Computed values

monoclinic P21/c ZrO₂ (-1% biaxial strain relative to the polar phase's (101) plane, lowest-energy orientation for this phase) was studied in r2SCAN+rVV10 (remark: the monoclinic phase is strongly distorted), where its mean Born effective charge of Zr equals 5.39 e and its mean Born effective charge of O equals -2.70 e.